HSE06 hybrid DFT gives an N dangling-bond site backed by two Si with H added, close to the Si₃N₄/polar-Al₀.₂₅Ga₀.₇₅N interfaces (Al₀.₂₅Ga₀.₇₅N(0001) metal face/a-Si₃N₄ interface 1, 3.3 Å into the Si₃N₄) (remark: one site in one model; a lower structure may be missing; not checked against measurements) a binding energy (positive if bound) relative to interstitial H 5.7 Å into the amorphous Si3N4 (Fermi level at the VBM of Al0.25Ga0.75N) of 0.12 eV.